First-principles data

## GaBP2 (space group P-4m2)
LDA results
remark: doubtful: the gap is so narrow that the bands may be crossed or inverted
computed band gap: 0.12 eV

## monoclinic ordered In0.625Al0.375N (space group C2/m, monoclinic), (010) plane strained biaxially by -0.5%
PBEsol results
volume: 10.9 Å³/atom

## Zr3SiO8 (space group P4/mmm), at 4.5 GPa
LDA results
hole mass (harmonic mean over directions): 1.051 m_e

## tetragonal CdS4Sn3 (space group P4mm, tetragonal), at a pressure of 2 GPa
rev-vdW-DF2 results
density of states within about 0.2 eV of the Fermi level: 0.170 states/eV per atom

## monoclinic NbO5Ta (space group Pm, monoclinic), +3% [001] uniaxial strain
MACE-MPA-0 (machine-learned potential) results
remark: doubtful
energy relative to the unstrained cell: 4.451 meV/atom
uniaxial stress, positive in tension: 3.411 GPa

## tetragonal Al6NbW (space group P4/mmm, tetragonal)
PET-OMat-S (machine-learned potential) results
remark: without LO-TO splitting
highest zone-center phonon: 367 cm-1

## cubic cobalt (Co) (space group Fm-3m, cubic)
PBEsol results
elastic Debye temperature: 529.0 K
measured: Debye temperature = 410 K (cubic)

## 19H-silicon carbide, +1.5% [0001] uniaxial strain
MACE-MPA-0 (machine-learned potential) results
energy relative to the unstrained cell: 3.822 meV/atom
uniaxial stress, positive in tension: 7.633 GPa

## rhombohedral GaPSZn (space group R3m, rhombohedral), -1.5% biaxial strain in (0001), no Poisson relaxation
LDA results
computed band gap: 1.62 eV

## monoclinic Cl8SbTa (space group P2/m, monoclinic)
PBE+D3(BJ) results
formation energy: -1.16 eV/atom

## trigonal selenium (Se) (space group P3121, trigonal), +3.6% [0001]/[11-20] shear strain
PBE+D3(BJ) results
mean distance to the nearest neighbour: 2.443 Å
shortest distance from Se to its first shell of neighbours: 2.441 Å
longest distance from Se to its first shell of neighbours: 2.446 Å

## TiMoN2O2 (space group C2/m), +1% biaxial strain in the (010) plane
PET-OMat-S (machine-learned potential) results
volume: 13.0 Å³/atom

## CdHgPCl (space group Pmm2)
PBE results
remark: without LO-TO splitting
highest zone-center phonon: 362 cm-1

## cubic zirconium mononitride, +2.4% biaxial strain in (001), no Poisson relaxation
WC results
lowest optical phonon at the zone centre (negative if imaginary): 421.8 cm⁻¹

## tetragonal Fe2IrPd (space group P4/mmm, tetragonal), +1.6% biaxial strain in (001), no Poisson relaxation
PBE results
largest spin moment on one atom: 2.946 μB
mean in-plane stress, positive in tension: 6.061 GPa

## tetragonal KLaNb2O6 (space group P4/mmm, tetragonal)
MACE-MPA-0 (machine-learned potential) results
lowest optical phonon at the zone centre (negative if imaginary): -51.52 cm⁻¹

## 2H-tungsten diselenide (space group P63/mmc, hexagonal), (0001) plane strained biaxially by -1.6%
PBE+D3(BJ) results
energy relative to the unstrained cell: 7.810 meV/atom
mean in-plane stress, positive in tension: -3.975 GPa

## trigonal As5Ga4In2Sb (space group P3m1, trigonal)
PBEsol results
volume: 25.6 Å³/atom

## trigonal Al3AsP2 (space group P3m1, trigonal), +1.5% [0001] uniaxial strain
GW (G₀W₀@PBE) results
computed band gap: 1.87 eV

## rhombohedral ordered LiTa0.5Nb0.5O3 (space group R-3, rhombohedral), +0.75% [1-100] uniaxial strain
PBE results
computed band gap: 2.78 eV

## Mo3AlC2 (space group P63/mmc), +1.2% biaxial strain in the (0001) plane
AM05 results
density of states within about 0.4 eV of the Fermi level: 0.726 states/eV per atom

## cubic ordered Cd0.25Zn0.75O (space group P-43m, cubic)
LDA results
bulk modulus: 151 GPa

## trigonal BiIMn2 (space group P3m1, trigonal)
PBE results
formation energy: 0.24 eV/atom

## KZnWNbO6 (space group F-43m)
r2SCAN results
density: 6.439 g/cm³
mean distance to the nearest neighbour: 2.120 Å
lattice constant a: 7.896 Å
mean distance from the Zn site to its 12 nearest neighbours: 2.792 Å